Zr3Ti3CN2 [P31m, No. 157] was studied in PBEsol+DMFT, where its maximum PM-phase persistent d-shell moment equals 0.153 μB, its maximum short-time (τ = 0) d-shell moment equals 1.543 μB and its quasiparticle mass renormalization equals 1.102.
Within PBEsol+DMFT, MnAu4Mg3 [I4/mmm] (+2.25% biaxial strain in the (001) plane, other dimensions held) is found to have a maximum PM-phase persistent d-shell moment of 3.740 μB and a maximum short-time (τ = 0) d-shell moment of 3.825 μB.
Within PBEsol+DMFT, ScMnSi [Pnma, No. 62] is found to have a maximum PM-phase persistent d-shell moment of 1.689 μB, a maximum short-time (τ = 0) d-shell moment of 2.537 μB and a quasiparticle mass renormalization of 3.465.
Fe5Pt4Ni [P4/mmm, No. 123] (-0.75% uniaxial strain along [001]) was studied in PBEsol+DMFT, where its maximum PM-phase persistent d-shell moment equals 2.502 μB and its maximum short-time (τ = 0) d-shell moment equals 2.761 μB.
CuS (copper(II) sulfide) [C2/m, No. 12] was studied in PBEsol+DMFT, where its maximum PM-phase persistent d-shell moment equals 0.023 μB, its maximum short-time (τ = 0) d-shell moment equals 0.546 μB and its quasiparticle mass renormalization equals 1.021.
MoReGaC [P-3m1, No. 164] (on the lattice of MoMnGaC) was studied in PBEsol+DMFT, where its maximum PM-phase persistent d-shell moment equals 0.106 μB, its maximum short-time (τ = 0) d-shell moment equals 1.743 μB and its quasiparticle mass renormalization equals 1.036.
H4CoO2Br2 [C2/m, No. 12] was studied in PBEsol+DMFT, where its maximum PM-phase persistent d-shell moment equals 2.855 μB and its maximum short-time (τ = 0) d-shell moment equals 2.882 μB.
Within PBEsol+DMFT, Mn2PdFe9 [P4/mmm] is found to have a maximum PM-phase persistent d-shell moment of 2.042 μB and a maximum short-time (τ = 0) d-shell moment of 2.641 μB.
TaCo3B2 [P6/mmm, No. 191] was studied in PBEsol+DMFT, where its maximum PM-phase persistent d-shell moment equals 0.091 μB, its maximum short-time (τ = 0) d-shell moment equals 1.408 μB and its quasiparticle mass renormalization equals 1.202.
Within PBEsol+DMFT, TiTe3 (titanium tritelluride) [P4/mmm, No. 123] is found to have a maximum PM-phase persistent d-shell moment of 1.944 μB, a maximum short-time (τ = 0) d-shell moment of 2.218 μB and a quasiparticle mass renormalization of 5.018.
CrAs3Se6S2 [C2/m, No. 12] was studied in PBEsol+DMFT, where its maximum PM-phase persistent d-shell moment equals 2.459 μB and its maximum short-time (τ = 0) d-shell moment equals 2.911 μB.
CaCoPt2Ga4 [R-3m] was studied in PBEsol+DMFT, where its maximum PM-phase persistent d-shell moment equals 0.525 μB, its maximum short-time (τ = 0) d-shell moment equals 1.448 μB and its quasiparticle mass renormalization equals 1.482.
Mn3Pt [P-4m2] (+3% biaxial strain in the (100) plane) was studied in PBEsol+DMFT, where its maximum PM-phase persistent d-shell moment equals 3.264 μB and its maximum short-time (τ = 0) d-shell moment equals 3.497 μB.
ZrRuSi4C6 [Pmm2, No. 25] was studied in PBEsol+DMFT, where its maximum PM-phase persistent d-shell moment equals 0.121 μB, its maximum short-time (τ = 0) d-shell moment equals 1.567 μB and its quasiparticle mass renormalization equals 1.056.
Within PBEsol+DMFT, Mn3Pt4Ni [Cmmm, No. 65] (+2.4% uniaxial strain along [100]) is found to have a maximum PM-phase persistent d-shell moment of 3.789 μB and a maximum short-time (τ = 0) d-shell moment of 3.919 μB.
Cr3Pt4Cu [P4/mmm, No. 123] was studied in PBEsol+DMFT (remark: not the ground state), where its maximum PM-phase persistent d-shell moment equals 1.843 μB, its maximum short-time (τ = 0) d-shell moment equals 2.713 μB and its quasiparticle mass renormalization equals 2.640.
Within PBEsol+DMFT, Zr4RuAlC2 [P-6m2, No. 187] (at 4 GPa) is found to have a maximum PM-phase persistent d-shell moment of 0.163 μB, a maximum short-time (τ = 0) d-shell moment of 1.490 μB and a quasiparticle mass renormalization of 1.075.
Within PBEsol+DMFT, Co2AlSi2 [P-3m1, No. 164] is found to have a maximum PM-phase persistent d-shell moment of 0.000 μB, a maximum short-time (τ = 0) d-shell moment of 1.285 μB and a quasiparticle mass renormalization of 1.185.
Hf2FeCo6 [C2/m, No. 12] was studied in PBEsol+DMFT, where its maximum PM-phase persistent d-shell moment equals 1.120 μB, its maximum short-time (τ = 0) d-shell moment equals 2.016 μB and its quasiparticle mass renormalization equals 1.903.
Within PBEsol+DMFT, RhAuCu4 [Pmmm, No. 47] is found to have a maximum PM-phase persistent d-shell moment of 0.203 μB, a maximum short-time (τ = 0) d-shell moment of 1.152 μB and a quasiparticle mass renormalization of 1.188.
CoPd2PtS6 [R-3, No. 148] (on the lattice of CoPd2PtSe6) was studied in PBEsol+DMFT, where its maximum PM-phase persistent d-shell moment equals 0.705 μB, its maximum short-time (τ = 0) d-shell moment equals 1.582 μB and its quasiparticle mass renormalization equals 1.405.
Within PBEsol+DMFT, gamma′-TiCo3 is found to have a maximum PM-phase persistent d-shell moment of 0.343 μB, a maximum short-time (τ = 0) d-shell moment of 1.617 μB and a quasiparticle mass renormalization of 1.635.
Within PBEsol+DMFT, Zr4CrN5 [R-3m] is found to have a maximum PM-phase persistent d-shell moment of 2.405 μB and a maximum short-time (τ = 0) d-shell moment of 2.749 μB.
Within PBEsol+DMFT, Y2Mo2O7 [Fd-3m, No. 227] (-0.8% uniaxial strain along [001]) is found to have a maximum PM-phase persistent d-shell moment of 1.666 μB, a maximum short-time (τ = 0) d-shell moment of 2.144 μB and a quasiparticle mass renormalization of 4.202.